{"formula": "CoNaO₃Rb", "sg": "P2₁/m, #11", "xc": "r²SCAN+U", "maximum local moment m_max [Bohr magnetons]": 2.84, "magnetization [T]": 0.00, "FM stabilisation energy against the most favourable competing order [meV per magnetic atom]": -317}
{"formula": "CaF₁₁NaZr₂", "sg": "Cm, #8", "xc": "DFT-r2SCAN", "formation energy from the elements [eV atom⁻¹]": -4.0}
{"formula": "CaCo₂O₄", "sg": "Pmmn, #59", "xc": "a learned potential, at 300 K with vibrations, on a structure that the potential relaxed and DFT didn't", "V(300 K) from an ML potential including phonons [Å³ per atom]": 10.70}
{"formula": "KAg6F3", "sg": "R-3m", "case": "no spin", "xc": "DFT-r2SCAN", "D_calc [g/cm^3]": 6.87, "atomization energy per atom [eV atom⁻¹]": 3.12, "density of states at the Fermi level [per eV per atom]": 0.146}
{"formula": "CrCs₂F₅K", "sg": "I4/mmm, #139", "xc": "r²SCAN+U+rVV10", "maximum local moment m_max [Bohr magnetons]": 2.95, "magnetization [T]": 0.00, "FM stabilisation energy against the most favourable competing order [meV per magnetic atom]": -59}
{"formula": "AlAs₂AuCs₂", "sg": "P4₂/m, #84", "xc": "DFT-r2SCAN", "theoretical band-gap energy [eV]": 1.7}
{"formula": "RhSCl", "sg": "P-3m1", "xc": "r²SCAN+D4", "D_calc [g/cm^3]": 5.02}
{"formula": "TmIn", "sg": "Pm-3m", "xc": "DFT-PBE", "formation energy from the elements [eV atom⁻¹]": -0.4}